First-principles data

Compound	Space group	Case	Theory	Remark	Result
K₃VO₄	P6₃	(10-10) slab	DFT (r2SCAN)	-	surface formation energy 0.19 J m⁻²
La₆AgSb₅	I4/mmm	-	DFT (r2SCAN)	-	shear modulus 29 GPa; Young's modulus of elasticity 74 GPa
Zr₄Mn₅Ni₃	Amm2	-	DFT (r2SCAN)	-	net magnetic moment μ 0.62 Bohr magnetons per atom
LaCoGe	P4/nmm	(001) slab	DFT (r2SCAN)	-	WF 2.00 eV
Ca₁₂Si₃O₁₆(OH)₄	P-4	-	hybrid DFT (HSE06)	-	theoretical electronic band gap 5.75 eV
La₈Ta₆WSiO₃₂	P1	-	r²SCANh	-	formation energy -3.43 eV/atom
Sr₃Nb₆F₂₀	P-3c1	neutral niobium vacancy (VNb)	DFT (r2SCAN)	-	net magnetic moment of the vacancy supercell relative to the pristine supercell 1 μ_B
RhTe	P2₁/c	(100) slab	r²SCAN+rVV10	-	surface formation energy 0.74 J m⁻²
WB₆O₁₂	R-3	-	DFT (r2SCAN)	-	shear modulus 24 GPa; Young's modulus of elasticity 48 GPa
Cu₂Ga₂Te₃Se	C2	(11-1) slab, against: TiO2	HSE06, as a correction to r²SCAN+rVV10	-	HSE06 ionisation potential (IP) 5.25 eV; electron affinity χ calculated with HSE06 3.92 eV
ordered CuI₀.₅Br₁.₅	Imm2	-	DFT (r2SCAN)	the magnetic order is undecided	maximum local moment m_max 0.22 μ_B; volume magnetization μ0M 0.00 T; modulus of the electron spin polarization P(EF) 0.00 %; ferromagnetic stabilization energy relative to the lowest competing magnetic order -3 meV per magnetic atom
RaBa23Bi15O61(NO3)	R3m	-	DFT (r2SCAN)	-	formation energy -1.88 eV/atom
ZrRh₃Au₂	P-3m1	-	DFT (r2SCAN)	-	shear modulus 64 GPa; Young's modulus of elasticity 172 GPa
ZnBe2N2	R-3m	neutral N vacancy, N-rich	DFT (r2SCAN)	-	energy of formation 2.24 eV
W₂Mn₄Fe₈Si₄Bi₅	Cmmm	-	DFT (r2SCAN)	-	atomic volume 16.6 Å³ per atom
Ca₂Hf₉P₁₂	C2/m	-	DFT (r2SCAN)	-	ρ_calc 7.44 g/cm³; energy relative to competing phases 61 meV atom⁻¹; cohesion energy 5.80 eV/atom; DOS at the Fermi level 0.30 per eV per atom